Rb2CoS2 (space group Ibam); r²SCAN+rVV10; rms displacement at 298 K (S, a) 0.144 Å; rms displacement at 298 K (S, b) 0.141 Å; rms displacement at 298 K (S, c) 0.122 Å
Al3Te3I (space group Pnma); r²SCAN+rVV10; rms displacement at 298 K (I, a) 0.137 Å; rms displacement at 298 K (I, b) 0.162 Å; rms displacement at 298 K (I, c) 0.172 Å
CaFe2O4 (space group Pnma); r²SCAN+U; rms displacement at 298 K (O, a) 0.071 Å; rms displacement at 298 K (O, b) 0.068 Å; rms displacement at 298 K (O, c) 0.070 Å
SrP2 (space group P21/c); r²SCAN; rms displacement at 298 K (Sr, a) 0.107 Å; rms displacement at 298 K (Sr, b) 0.117 Å; rms displacement at 298 K (Sr, c) 0.116 Å; rms displacement at 298 K (P, a) 0.106 Å; rms displacement at 298 K (P, b) 0.113 Å; rms displacement at 298 K (P, c) 0.101 Å
BaPd2O3 (space group I4_1/amd); r²SCAN; rms displacement at 298 K (Ba, c) 0.086 Å; rms displacement at 298 K (Ba, perpendicular to c) 0.119 Å; rms displacement at 298 K (Pd, c) 0.068 Å; rms displacement at 298 K (Pd, perpendicular to c) 0.079 Å; rms displacement at 298 K (O, c) 0.077 Å; rms displacement at 298 K (O, perpendicular to c) 0.118 Å
Ca4Ta2O9 (space group P2_1/c); r²SCAN; rms displacement at 298 K (Ca, a) 0.085 Å; rms displacement at 298 K (Ca, b) 0.082 Å; rms displacement at 298 K (Ca, c) 0.088 Å; rms displacement at 298 K (Ta, a) 0.058 Å; rms displacement at 298 K (Ta, b) 0.058 Å; rms displacement at 298 K (Ta, c) 0.058 Å
AgCuSc2O4 (space group P-6m2); r²SCAN; rms displacement at 298 K (O, c) 0.073 Å; rms displacement at 298 K (O, perpendicular to c) 0.080 Å
CaLaCoNbO6 (space group Pc); r²SCAN+U; rms displacement at 298 K (Ca, a) 0.086 Å; rms displacement at 298 K (Ca, b) 0.084 Å; rms displacement at 298 K (Ca, c) 0.092 Å; rms displacement at 298 K (La, a) 0.079 Å; rms displacement at 298 K (La, b) 0.078 Å; rms displacement at 298 K (La, c) 0.076 Å
CuGaSeS (space group I2_12_12_1); r²SCAN; rms displacement at 298 K (Cu, a) 0.125 Å; rms displacement at 298 K (Cu, b) 0.119 Å; rms displacement at 298 K (Cu, c) 0.122 Å; rms displacement at 298 K (Ga, a) 0.094 Å; rms displacement at 298 K (Ga, b) 0.096 Å; rms displacement at 298 K (Ga, c) 0.093 Å
GdLu7O12 (space group I2_12_12_1); r²SCAN; rms displacement at 298 K (Gd, a) 0.061 Å; rms displacement at 298 K (Gd, b) 0.062 Å; rms displacement at 298 K (Gd, c) 0.060 Å; rms displacement at 298 K (Lu, a) 0.061 Å; rms displacement at 298 K (Lu, b) 0.061 Å; rms displacement at 298 K (Lu, c) 0.061 Å
CuInSiTe4 (space group I-4); r²SCAN+rVV10; rms displacement at 298 K (Cu, c) 0.130 Å; rms displacement at 298 K (Cu, perpendicular to c) 0.136 Å; rms displacement at 298 K (In, c) 0.125 Å; rms displacement at 298 K (In, perpendicular to c) 0.117 Å; rms displacement at 298 K (Si, c) 0.103 Å; rms displacement at 298 K (Si, perpendicular to c) 0.118 Å
Ca3As2P (space group P-62m); r²SCAN+rVV10; rms displacement at 298 K (Ca, c) 0.092 Å; rms displacement at 298 K (Ca, perpendicular to c) 0.092 Å; rms displacement at 298 K (As, c) 0.086 Å; rms displacement at 298 K (As, perpendicular to c) 0.093 Å; rms displacement at 298 K (P, c) 0.085 Å; rms displacement at 298 K (P, perpendicular to c) 0.093 Å
MnWO4 (space group P2/c); r²SCAN+U; rms displacement at 298 K (O, a) 0.082 Å; rms displacement at 298 K (O, b) 0.086 Å; rms displacement at 298 K (O, c) 0.084 Å
AlCrMoO6 (space group P4_2nm); r²SCAN+U; rms displacement at 298 K (O, c) 0.062 Å; rms displacement at 298 K (O, perpendicular to c) 0.068 Å
KGe3As3 (space group Pnma); r²SCAN+rVV10; rms displacement at 298 K (As, a) 0.124 Å; rms displacement at 298 K (As, b) 0.098 Å; rms displacement at 298 K (As, c) 0.114 Å
NaSr3PdO6 (space group R-3c); r²SCAN; rms displacement at 298 K (O, c) 0.081 Å; rms displacement at 298 K (O, perpendicular to c) 0.086 Å